- Cs4MgAs2Cl12 (R-3m, rhombohedral), +1% biaxial strain parallel to (10-10), zero out-of-plane strain: HSE06@PBE calculated band gap Eg 4.18 eV
- NbW3Se6Te2 (Pm): WC (remark: doubtful) density of electronic states g(E) within roughly 0.4 eV on either side of the Fermi level 0.280 states/eV per atom
- Hf2Ga6C (Fm-3m, cubic): PBE (remark: doubtful: it includes the strain energy of another functional's geometry) formation energy per atom 0.23 eV per atom
- La2CoTi3O10 (I-4m2): PBEsol magnetic moment 0.19 Bohr magnetons per atom
- Cs2CuInI6 (Fm-3m), at 4 GPa: HSE06 calculated band gap Eg 0.00 eV
- HfN (F-43m): PBE density of electronic states g(E) within roughly 0.2 eV on either side of the Fermi level 0.327 states/eV per atom, average Fermi velocity 7.368 10⁵ m/s
- InGaAlP3 (P3m1, trigonal), biaxial ε∥ = +2%, (0001) plane: GFN1-xTB (tight binding) V/N 23.9 Å³ per atom
- ordered Hg0.125Zn0.875Te (Pm, monoclinic): PBE0@PBE calculated band gap Eg 2.36 eV
- Sr2TiNbO6 (P4/mmm): PBE unit-cell edge length a 4.005 Å, cell length c 8.002 Å, ρ 5.330 g/cm3, average nearest-neighbor distance 2.147 Å
- ordered Ge0.1Si0.9 (Cm, monoclinic), uniaxial strain ε = -2% along [010]: GFN1-xTB (tight binding) harmonic mean of the directional hole effective masses 0.288 mₑ, strain energy per atom 3.478 meV/atom, axial stress under uniaxial loading (tensile positive) -2.538 GPa
- ordered Ge0.875Si0.125 (Cmm2, orthorhombic): PBE V/N 24.0 Å³ per atom
- Li2YTe2F (Cmmm, orthorhombic): PBE conduction-band effective mass 0.32 mₑ
- SrLaCuO4 (Cmmm, orthorhombic), biaxial ε∥ = -2.4%, (001) plane: PBEsol density of electronic states g(E) within roughly 0.4 eV on either side of the Fermi level 0.239 states/eV per atom, strain energy per atom 12.20 meV/atom
- SrCd4La (F-43m, cubic): PBEsol density of electronic states g(E) within roughly 0.2 eV on either side of the Fermi level 0.551 states/eV per atom
- Au7Cu (C2/m, monoclinic): PBEsol V/N 16.7 Å³ per atom
- Sc2GaN3 (I4/mmm): PBEsol B0 210 GPa
- LaGaTe2H2 (Pmm2), on the lattice of YGaTe2H2: PBEsol calculated band gap Eg 0.00 eV
- Sr2BiNbO6 (P4/mmm, tetragonal), at 20 GPa: PBE unit-cell edge length a 4.100 Å, cell length c 8.139 Å, ρ 6.957 g/cm3, average nearest-neighbor distance 2.159 Å, shortest Sr–neighbor distance in the first coordination shell 2.842 Å, maximum distance from Sr to its first-shell neighbors 2.935 Å
- FeNbS4 (P-6m2, hexagonal), spin polarization neglected: PBE (remark: doubtful: it includes the strain energy of another functional's geometry) energy relative to the ferromagnetically initialized state 159.0 meV per Fe atom
- Hg3Sn (C2/m, monoclinic), lattice parameters set to In3Sn values: WC min. optical phonon freq. at Γ (imag. as negative) -27.31 cm-1
- AgAsSe2 (R-3m, rhombohedral): r2SCAN (remark: doubtful: it includes the strain energy of another functional's geometry) formation energy per atom -0.08 eV per atom [expt.: AgAsSe2 (phase not stated): formation enthalpy -54.4 kJ/mol, or -0.141 eV/atom (298 K, EMF)]
- ZrTaGe2Si2 (C2): PBE formation energy per atom -0.42 eV per atom
- ordered In0.5Al0.5As0.5Sb0.5 (Pmm2, orthorhombic): PET-OMAD-S (machine-learned potential) V/N 28.4 Å³ per atom
- YAl2Si2 (P-3m1, trigonal): r2SCAN electronic density of states at the Fermi level N(EF) 0.301 states/eV per atom